* MgZnO2 [P-3m1], +1% uniaxial strain along [0001]: LDA energy relative to the unstrained cell 0.867 meV/atom, uniaxial stress, positive in tension 3.030 GPa
* TaWGe2Si2 [Cmmm]: GGA-PBEsol volume 14.6 Å³/atom
* magnesium mercury manganese telluride MgHg2MnTe4 [P-4m2]: EV93 (remark: not the ground state) net moment 0.62 μB/atom
* Cu2Ga2Te3S [C2]: MN15 computed smallest direct gap 2.900 eV
* Ta2ZrCN2 [P3m1]: r²SCAN lowest optical phonon at the zone centre (negative if imaginary) 89.59 cm⁻¹
* Cu2ZnGeSe2STe [P1]: GGA-PBEsol energy of formation -0.30 eV/atom
* Li4CuNCl2 [Immm]: HSE energy of formation -1.12 eV/atom
* CsK3Te2 [P-4m2]: r²SCAN mean electron mass 0.32 m_e